DFT results

Sr2AgSbO6 in P21/c by r2SCAN -> mean Bader basin volume (Ag) 15.7 Å³, mean Bader basin volume (Sr) 16.6 Å³, mean Bader basin volume (Sb) 9.2 Å³, mean Bader basin volume (O) 13.9 Å³
As2Sn in Pa-3 by r2SCAN+rVV10 -> mean Bader basin volume (Sn) 20.3 Å³, mean Bader basin volume (As) 25.6 Å³
C14H10O4N2 in P-1 by r2SCAN+rVV10 -> mean Bader basin volume (C) 9.3 Å³, mean Bader basin volume (H) 5.2 Å³, mean Bader basin volume (O) 16.3 Å³, mean Bader basin volume (N) 14.4 Å³
Al12RhSc4 in Im-3m by r2SCAN -> mean Bader basin volume (Sc) 11.9 Å³, mean Bader basin volume (Rh) 34.0 Å³, mean Bader basin volume (Al) 17.5 Å³
SrGeMoO5 in C2/c by r2SCAN+U -> mean Bader basin volume (Sr) 16.6 Å³, mean Bader basin volume (Ge) 7.9 Å³, mean Bader basin volume (Mo) 10.7 Å³, mean Bader basin volume (O) 14.5 Å³
FePaSi2O8 in I-4m2 by r2SCAN+U -> mean Bader basin volume (Fe) 8.0 Å³, mean Bader basin volume (Pa) 14.1 Å³, mean Bader basin volume (Si) 2.8 Å³, mean Bader basin volume (O) 13.5 Å³
K2NaCdBr5 in Cmc21 by r2SCAN+rVV10 -> mean Bader basin volume (K) 21.7 Å³, mean Bader basin volume (Na) 9.8 Å³, mean Bader basin volume (Cd) 19.2 Å³, mean Bader basin volume (Br) 40.1 Å³
pyrochlore ytterbium pyrogermanate by r2SCAN -> mean Bader basin volume (Yb) 11.8 Å³, mean Bader basin volume (Ge) 6.1 Å³, mean Bader basin volume (O) 11.8 Å³